Computed values

Crystal	Space group	System	Method	Remark	Result
aqueous conversion of [Ce(C3H3O4)(H2O)7]²⁺ (capped square antiprismatic, doublet, ligand bound by 2 carboxyl O, protonated at carboxyl O) to [Ce(C3H3O4)(H2O)7]²⁺ (square antiprismatic, doublet, ligand bound by 1 carboxyl O, protonated at carboxyl O)	-	ligand, in any protonation state: malonate	ωB97M-V/SMD//B3LYP-D4 with no outer waters	not checked against measurements	standard Gibbs energy change at 25 °C 1.8 kJ/mol
alpha-quartz SiO2	P3221	interstitial N, charge 0, spin 1/2, about C1 symmetry, nucleus: Si with 3 O at 1.60 Å and 1 N at 1.74 Å, 2.56 Å from the atom with the most spin	r2SCAN on HSE06 geometries	the isotropic part lacks core polarization	isotropic ²⁹Si hyperfine coupling a 23.7 MHz; axial ²⁹Si hyperfine coupling b (A∥ = a + 2b) 0.79 MHz
CH$_3$F on Mo/N-terminated β-Mo$_2$N(001)	-	-	optB88-vdW//rev-vdW-DF2	the same calculation in rev-vdW-DF2 missed its lab check on binding energies	harmonic free energy of adsorption at 10 Pa (200 °C) 0.54 eV; harmonic free energy of adsorption at 10 Pa (300 °C) 0.75 eV; harmonic free energy of adsorption at 10 Pa (400 °C) 0.96 eV
non-crystalline In–Ga–Zn oxide with [In]:[Ga]:[Zn] = 3:1:1	-	O atom (bonded to 3 In; 3.01 Å from the defect) at an O vacancy holding two H (charge +2; as one H on metal and a hydroxyl; the missing O was bonded to 3 In and 1 Ga; nearest metals Ga at 1.7 Å, In at 2.3 Å, In at 2.6 Å, In at 2.9 Å and In at 3.3 Å)	r2SCAN meta-GGA	not checked against measurements; a learned potential made the glass; without the cell's charged background, about 0.2 eV higher per unit of positive charge; with the core hole its sign may differ	initial-state O 1s binding-energy shift (relative to its element's mean in the defect-free film) -0.47 eV; initial-state O 1s binding-energy shift (relative to the same atom without the defect) -0.03 eV
capture of a free electron by vapor-phase Ir(CO)(PH$_3$) with dissociation to Ir(PH$_3$)⁻ + CO	-	-	ωB97M-V//ωB97X-D3(BJ)	not checked against measurements; a ground state's spin is unsure	thermochemical threshold energy at 0 K 1.78 eV
dissociation of adsorbed CH$_2$CH$_2$OH into adsorbed CH$_2$CHOH and H on Cu(111)	-	-	RPBE//rev-vdW-DF2	-	activation barrier from the adsorbed reactant 0.97 eV
elementary step cyclo[CH(SiI$_3$)CHCHCHCH]_ads → cyclo[CH(SiI$_2$)CHCHCHCH]_ads + I_ads at the Si-terminated NbSi$_2$(10$\bar{1}$2) surface	-	-	r2SCAN+rVV10//rev-vdW-DF2	not checked against measurements; a bond is so stretched that an adsorbate may be little more than its pieces	reaction energy (each species adsorbed separately) -1.72 eV
rhodium aluminide (RhAl)	Pm$\bar{3}$m, No. 221	exchange of a host Al atom with a neighboring Al vacancy, 2.98 Å jump with fractional vector 1, 0, 0	PBEsol + a wind-force scattering model	the same calculation in r2SCAN missed its lab check; the calculated sign isn't robust; its sign is often wrong in transition metals	electron-wind coefficient K, the wind's effective charge times the resistivity (negative if pushed along the electron flow) (current along the jump) -3 μΩ cm
an O vacancy holding one H in amorphous InGaZnO4 of low density (5.53 g/cm³)	-	-	HSE06 (relaxed in HSE06)	a learned potential made the glass; not checked against measurements	standard deviation over sites of the lowest single-hop barrier (charge +1, H moves among the metals) 0.84 eV; standard deviation over sites of the lowest single-hop barrier (charge +1, from H on metal to a hydroxyl) 0.23 eV
one added water molecule (whole or as two hydroxyls) in amorphous In-Ga oxide (In:Ga = 1:1)	-	at a site beside a void where it rests at charge 0 as two hydroxyls, with O bonded to In at 2.13 Å, In at 2.21 Å, and O bonded to In at 2.13 Å, In at 2.14 Å	DD-PBE0	a learned potential made the glass; not checked against measurements, and a related check on crystals missed; one site in one model	energy as two hydroxyls less that as the whole molecule -0.57 eV
clean W(110) surface	-	C atom (bonded to O and Mo; one of 3 alike) of intact adsorbed Mo(CO)6, coverage 0.88 per nm²	r2SCAN ΔSCF on r2SCAN+rVV10 geometries	its lab check passed, but had no case like this; at best metastable, as a reacted form is lower	core-level C 1s binding energy (from the Fermi level, calibrated to one measured line) 286.05 eV
α-alumina	-	diffusion of interstitial Br, path: the lowest for long-range travel, charge +1	DFT (PBEsol)	a rival form or path lies close; not checked against measurements	migration volume (positive if pressure raises the barrier) -1.1 Å³; slope of the migration barrier with tensile biaxial strain in the (001) plane 202 meV/%; slope of the migration barrier with tensile strain under uniaxial stress along [100] (minimum over orientations) 1 meV/%; slope of the migration barrier with tensile strain under uniaxial stress along [100] (maximum over orientations) 205 meV/%
Y3Cu4Si4	Immm	r2SCAN structure, axes a < b < c	r2SCAN with spin–orbit coupling	-	mean Fermi velocity 6.05 ×10⁵ m/s
amorphous In-Ga-Zn oxide (In:Ga:Zn = 4:2:3)	-	In atom (bonded to 4 O and 1 H; to 6 O without the defect; 2.16 Å from the defect) at an O vacancy holding two H (charge +2; as one H on metal and a hydroxyl; the missing O was bonded to 4 In; nearest metals In at 2.1 Å, In at 2.3 Å, In at 2.6 Å, In at 2.6 Å and In at 3.3 Å)	r2SCAN meta-GGA	such values missed their lab check, which had only other elements; a learned potential made the glass	quadrupole coupling C_Q of ¹¹⁵In 355 MHz; field-gradient asymmetry η 0.37
ScAl	Pm-3m	Cl trapped at a vacancy of Al, Cl next to 1 Al and 4 Sc, including the vacancy's formation, Cl taken from HCl with release of H2, removed Al referred to the pure element	r2SCAN meta-GGA	not checked against measurements	solution energy (without zero-point energy) 1.17 eV; solution energy (with zero-point energy) 1.17 eV
gas-phase reaction V(NtBu)Cl3 → V(NtBu)Cl2 + Cl	-	-	ωB97M(2)//PBE0-D3(BJ)	-	bond dissociation enthalpy at 298 K 379.8 kJ/mol
Y,Nb-codoped polar orthorhombic HfO$_2$ (Pca2₁) with 3.12% Y and 3.12% Nb on the cation sites	-	stress-free, one quasi-random Hf30YNbO64 cell, single domain, axis 1 the long one and 3 along the polarization as counted from fluorite	HSE06 hybrid DFT	not checked against measurements	piezoelectric constant e33 -1.33 C/m²; piezoelectric constant e31 -2.05 C/m²; piezoelectric constant e32 -1.47 C/m²; piezoelectric constant e15 -0.33 C/m²; piezoelectric constant e24 0.57 C/m²
Ir/TaN/Ir trilayer of fcc Ir(111) and Ta-terminated rock-salt TaN(111), 3 atomic planes thick	-	listed from the bottom up, matched at 4:3:4 surface cells, strained by up to 0.7%, each crystal's close-packed rows turned from the last one's by 30° then 30°, the two leads aligned	r2SCAN meta-GGA	an idealized interface	interlayer spacing (between the TaN and the upper Ir) 2.21 Å; shortest N-Ir distance (between the TaN and the upper Ir) 3.58 Å; shortest Ta-Ir distance (between the TaN and the upper Ir) 2.47 Å
gas-phase dissociative ionization e⁻ + PhPO3H2 → Ph⁺ + PO(OH)2 + 2 e⁻	-	parent molecule: phenylphosphonic acid	B2GP-PLYP-D3(BJ)//ωB97X-D3(BJ)	not checked against measurements	thermochemical threshold energy at 0 K 12.53 eV
two-atom system of uncharged Ti and Co in free space	-	lowest electronic state found, relative to the separate atoms	scalar-relativistic Hartree-Fock	not checked against measurements	interaction energy (0.5 Å apart) 1070.6 eV; interaction energy (0.6 Å apart) 540.7 eV; interaction energy (0.7 Å apart) 289.3 eV; interaction energy (0.8 Å apart) 165.2 eV; interaction energy (0.9 Å apart) 99.40 eV; interaction energy (1 Å apart) 61.64 eV
Dy-substituted polar orthorhombic HfO$_2$ with Dy on 6.25% of cation sites and 1.56% of the O sites vacant to compensate it	-	stress-free, one quasi-random Hf30Dy2O63 cell, single domain, axis 1 the long one and 3 along the polarization as counted from fluorite	DFT (PBEsol)	not checked against measurements	elastic constant C11 370 GPa; elastic constant C22 379 GPa; elastic constant C33 375 GPa; elastic constant C23 127 GPa; elastic constant C13 117 GPa; elastic constant C12 148 GPa
the aqueous cleavage of the Zn-O bond of Zn(OH)(H2O)2-OZn(OH)(H2O)2 (a cluster model of an oxide of In, Ga, Zn or Sn, such as IGZO or ITO) by acetic acid	-	3 further explicit waters, etchant at 1 mol/L, a path on which the metal first binds the new group	ωB97M-V/SMD//B3LYP-D4	this method missed its lab check; the change with temperature is unreliable; the metal has fewer neighbors than in many solids, so may react far more easily than its film; the metal may hold too few waters; ωB97M-V's barriers on metals are below measured ones; forms with a further bridge, which can be much lower, were left out	Gibbs energy barrier at 80 °C (largest rise from the reactants or any minimum reached first) 30.9 kJ/mol; log10 of the Eyring rate per bond in s⁻¹ (80 °C, 1 mol/L of etchant) 8.3
superlattice built from repeated rutile TiO$_2$/SnO$_2$ (001) bilayers	-	2 and 2 cation planes in turn, stress-free, space group P-421m, the ideal rutile cell's axes a ≤ b, single domain at 0 K and fixed strain	r2SCAN+rVV10 with PBEsol's Born charges and ε∞	this method missed its lab check; undoped rutile TiO2 comes out much too soft	mean static permittivity 66.5; static permittivity normal to the layers 25.1; static permittivity along a 87.2; static permittivity along b 87.2; static permittivity along c 25.1
SiHMe3 adsorbed on fluorinated monoclinic ZrO2(-111), with 18.0 F per nm²	-	coverage 0.75 per nm², intact	r2SCAN+rVV10	not checked against measurements; the surface is metastable, as it has a lower form; a bond of the surface opens	adsorption energy (negative if bound) -0.80 eV